Substitutional Mo (Mo<sub>C</sub>) in diamond (C) (charge +1, spin 1/2, about C2v symmetry, nucleus: C with 4 C at 1.52 to 1.55 Å, 3.91 Å from the atom with the most spin, mean of 4 alike) was studied in HSE06 hybrid DFT, where its principal ¹³C hyperfine coupling constant of smallest magnitude equals 1.55 MHz, its middle principal component of the carbon-13 HFC tensor (ordered by magnitude) equals 1.61 MHz, its A(¹³C) principal value (largest in magnitude) equals 3.31 MHz and its core-polarization correction to the ¹³C Fermi-contact hyperfine coupling equals -0.26 MHz.
Within HSE06 hybrid DFT, a vanadium atom occupying a Si lattice site adjacent to a Cl atom occupying a C lattice site in 4H-CSi (4H polytype, charge +3, spin 1/2, on the quasi-cubic site of C and the quasi-cubic site of Si, about Cs symmetry, nucleus: C with 4 Si at 1.94 to 2.01 Å and 1 V at 2.22 Å, 2.22 Å from the atom with the most spin) is found to have a principal ¹³C hyperfine coupling constant of smallest magnitude of 0.04 MHz, a middle principal component of the carbon-13 HFC tensor (ordered by magnitude) of -5.35 MHz, an A(¹³C) principal value (largest in magnitude) of -9.46 MHz and a core-polarization correction to the ¹³C Fermi-contact hyperfine coupling of -1.53 MHz.
Within HSE06 hybrid DFT, C on O's site next to C on O's site in α-Al2O3 (R-3c) (charge -1, spin 1/2, about C1 symmetry, nucleus: C with 1 C at 1.59 Å and 4 Al at 1.92 to 2.13 Å, part of the defect, 1.59 Å from the atom with the most spin) is found to have a principal ¹³C hyperfine coupling constant of smallest magnitude of -16.0 MHz, a middle principal component of the carbon-13 HFC tensor (ordered by magnitude) of -17.4 MHz, an A(¹³C) principal value (largest in magnitude) of 41.2 MHz and a core-polarization correction to the ¹³C Fermi-contact hyperfine coupling of -20.2 MHz.
Within HSE06 hybrid DFT, the C–C complex (C<sub>N</sub>–C<sub>N</sub>) in AlN (charge -1, spin 1/2, about Cs symmetry, nucleus: C with 4 Al at 1.91 to 1.96 Å, part of the defect, 2.99 Å from the atom with the most spin) is found to have a principal ¹³C hyperfine coupling constant of smallest magnitude of 9.74 MHz, a middle principal component of the carbon-13 HFC tensor (ordered by magnitude) of 10.5 MHz, an A(¹³C) principal value (largest in magnitude) of 113 MHz and a core-polarization correction to the ¹³C Fermi-contact hyperfine coupling of -38.5 MHz.
Within HSE06 hybrid DFT, the S–C complex (S<sub>O</sub>–C<sub>Si</sub>) in alpha-quartz O<sub>2</sub>Si (P3<sub>2</sub>21) (charge +1, spin 1/2, about C1 symmetry, nucleus: C with 3 O at 1.28 Å, part of the defect, 2.71 Å from the atom with the most spin) is found to have a principal ¹³C hyperfine coupling constant of smallest magnitude of -0.36 MHz, a middle principal component of the carbon-13 HFC tensor (ordered by magnitude) of -0.73 MHz, an A(¹³C) principal value (largest in magnitude) of 1.28 MHz and a core-polarization correction to the ¹³C Fermi-contact hyperfine coupling of 0.06 MHz.